Computed values

Formula & Symmetry & Case & Functional & Average outward displacement of the defect's nearest neighbors [Å] & Maximum host-atom displacement [Å] \\
\hline
F6 Fr1 Os1 & R-3 & V(F)⁰, cell size N_atoms = 24 & PBEsol & -0.039 & 0.202 \\
Pb3 S2 Se1 & Cm & V(Se)⁰ (site 2 of 2), cell size N_atoms = 36 & r2SCAN & -0.122 & 0.564 \\
Al2 As3 Ga5 Sb4 & Imm2 & Al(As)⁰ (next to 1 Al and 3 Ga), cell size N_atoms = 28 & r2SCAN & 0.021 & 0.138 \\
Cd1 Cl3 Fr1 & Pm-3m & V(Fr)⁰, cell size N_atoms = 40 & r2SCAN & 0.065 & 0.065 \\